{"compound": "TaNbMo2Al12", "space_group": "Pmmm", "system": "-2.4% uniaxial strain along [100]", "method": "vdW-DF", "density of states within about 0.4 eV of the Fermi level [states/eV per atom]": 0.350}